{"compound": "WMoTe4", "space_group": "P2_1/m, No. 11", "system": "(001)-plane biaxial strain: -2.4%", "method": "rVV10", "remark": "doubtful", "strain-induced change in total energy [meV/atom]": 13.71}
{"compound": "Pb2ZrHfO6", "space_group": "P4mm, No. 99", "system": "(001) in-plane biaxial strain of +1%, no out-of-plane cell relaxation", "method": "MACE-MPA-0 (machine-learned potential)", "strain-induced change in total energy [meV/atom]": 3.052, "average in-plane stress (tensile positive) [GPa]": 3.169}
{"compound": "Hf3Se5S", "system": "free-standing 2D crystal, +2.4% in-plane biaxial strain", "method": "SevenNet-l3i5+D3(BJ) (machine-learned potential)", "strain-induced change in total energy [meV/atom]": 10.85, "average in-plane stress (tensile positive) [N/m]": 1.736}
{"compound": "WZ AlAs", "system": "(10-10) in-plane biaxial strain of -3%, no out-of-plane cell relaxation", "method": "DFT-PBEsol", "strain-induced change in total energy [meV/atom]": 23.97, "average in-plane stress (tensile positive) [GPa]": -5.875}